Co3BSn in Pm-3m, No. 221; r2SCAN-L; density of electronic states g(E) within roughly 0.4 eV on either side of the Fermi level: 0.809 states/eV per atom
CuAuBa in P-6m2, No. 187, Cd_Au defect, site fraction 1/8; HISS (remark: doubtful); density of electronic states g(E) within roughly 0.4 eV on either side of the Fermi level: 0.356 states/eV per atom
Pd2NiCo3Fe2 in P-1, No. 2; HISS; density of electronic states g(E) within roughly 0.4 eV on either side of the Fermi level: 0.257 states/eV per atom; electron spin polarization in an energy window around EF: -18.59 %; largest local spin magnetic moment μ_spin: 3.247 μ_B
Al3CoMg2 in P6_3/mmc, No. 194; PBEsol; density of electronic states g(E) within roughly 0.4 eV on either side of the Fermi level: 0.509 states/eV per atom
Co9WNb2 in P4/mmm, No. 123, V_W^× defect, 48-atom simulation cell; vdW-DF3-opt2 (remark: doubtful: the average over energy may be far from the value at the Fermi level itself, and can even change the other way); density of electronic states g(E) within roughly 0.4 eV on either side of the Fermi level: 1.156 states/eV per atom
LaZrTe3 in C2/m, W substituting for Zr, 1 in 6; MS1; density of electronic states g(E) within roughly 0.4 eV on either side of the Fermi level: 0.384 states/eV per atom
Rh5Ge3 in Pbam, No. 55; r2SCAN+D3(BJ)-ATM; density of electronic states g(E) within roughly 0.4 eV on either side of the Fermi level: 0.505 states/eV per atom
Y2Sn3Sb in I41/amd, neutral Y vacancy, 24-atom cell; HSE06; density of electronic states g(E) within roughly 0.4 eV on either side of the Fermi level: 0.398 states/eV per atom
Zr3MgN in Pmmm, No. 47, S_N defect, site fraction 1/6; HSE06; density of electronic states g(E) within roughly 0.4 eV on either side of the Fermi level: 0.441 states/eV per atom
Sn2Pt2MnLi in P-4m2, No. 115; HSE12s; density of electronic states g(E) within roughly 0.4 eV on either side of the Fermi level: 0.407 states/eV per atom; electron spin polarization in an energy window around EF: -6.06 %; largest local spin magnetic moment μ_spin: 4.576 μ_B; energy relative to the composition-weighted average of LiPtSn and MnPtSn in their F-43m forms: 6.901 meV per atom
Al3Co5 in Cmmm, No. 65; SOGGA11; density of electronic states g(E) within roughly 0.4 eV on either side of the Fermi level: 0.949 states/eV per atom; electron spin polarization in an energy window around EF: -36.45 %; largest local spin magnetic moment μ_spin: 1.456 μ_B
NbWSSe3 in Pmn21, P substituting for S, 1 in 4; r2SCAN+SOC; density of electronic states g(E) within roughly 0.4 eV on either side of the Fermi level: 0.399 states/eV per atom
Al2NiCoIr2Zr2 in P-4m2, No. 115; optB88-vdW; density of electronic states g(E) within roughly 0.4 eV on either side of the Fermi level: 0.586 states/eV per atom; electron spin polarization in an energy window around EF: 9.86 %; largest local spin magnetic moment μ_spin: 1.001 μ_B
MoW2Ta3 in P4/mmm, No. 123; PBEsol; density of electronic states g(E) within roughly 0.4 eV on either side of the Fermi level: 0.736 states/eV per atom
Heusler FeCo2Ge in Fm-3m, Bi substituting for Co, 1 in 16; GAM; density of electronic states g(E) within roughly 0.4 eV on either side of the Fermi level: 0.758 states/eV per atom; electron spin polarization in an energy window around EF: -59.65 %; net magnetic moment of the simulation cell (spin only): 46 μ_B; largest local spin magnetic moment μ_spin: 3.048 μ_B
AlY3Mg2 in P-3m1, No. 164, Cd_Mg defect, site fraction 1/12; r2SCAN+D3(BJ)-ATM; density of electronic states g(E) within roughly 0.4 eV on either side of the Fermi level: 0.776 states/eV per atom
RuFeSi in Cmcm; r2SCAN; density of electronic states g(E) within roughly 0.4 eV on either side of the Fermi level: 0.641 states/eV per atom; electron spin polarization in an energy window around EF: -45.99 %; largest local spin magnetic moment μ_spin: 2.534 μ_B
Y3LaCa4Te8 in R-3m, No. 166, Br_Te defect (next to 3 Ca, 1 La and 2 Y), site fraction 1/16; LDA; density of electronic states g(E) within roughly 0.4 eV on either side of the Fermi level: 0.452 states/eV per atom
Au9MnMg2 in P4/mmm, No. 123, N_i^× defect, 24-atom simulation cell; PBEsol; density of electronic states g(E) within roughly 0.4 eV on either side of the Fermi level: 0.353 states/eV per atom; electron spin polarization in an energy window around EF: -20.77 %; net magnetic moment of the simulation cell (spin only): 8.887 μ_B; largest local spin magnetic moment μ_spin: 4.135 μ_B
CuHfSc in I4mm, No. 107, Hf_Sc^× defect, 27-atom simulation cell; PBEsol; density of electronic states g(E) within roughly 0.4 eV on either side of the Fermi level: 1.082 states/eV per atom
B2 CuPd in Pm-3m, No. 221, Zr_Cu defect, site fraction 1/16; r2SCAN (remark: doubtful: the average over energy may be far from the value at the Fermi level itself, and can even change the other way); density of electronic states g(E) within roughly 0.4 eV on either side of the Fermi level: 0.422 states/eV per atom
Ca2YCu9 in C2/m, neutral Cu vacancy (site 2 of 3), 36-atom cell; rev-vdW-DF2; density of electronic states g(E) within roughly 0.4 eV on either side of the Fermi level: 0.528 states/eV per atom
rock-salt InAs in Fm-3m; r2SCAN+D3(BJ); density of electronic states g(E) within roughly 0.4 eV on either side of the Fermi level: 0.495 states/eV per atom
Sc6InS4 in P21/m, neutral Sc vacancy (6-fold site), 44-atom cell; LDA; density of electronic states g(E) within roughly 0.4 eV on either side of the Fermi level: 0.568 states/eV per atom